Simulation summary

## trigonal CrMo2O8 (No. 164)
rev-vdW-DF2 results
mean atomic volume: 14.6 Å^3/atom